Within GGA-PBE, 4H-SiC (space group P63mc) (started as P63mc (form 2)) (remark: doubtful: it includes the strain energy of another functional's geometry) is found to have an energy per atom referenced to the P3m1 structure of -0.16 meV/atom.